DFT results

formula & symmetry & system & method & theoretical band gap [eV] \\
\hline
Be5ZnO6 & Cm & +2% biaxial strain in the (001) plane & PBE & 4.0 \\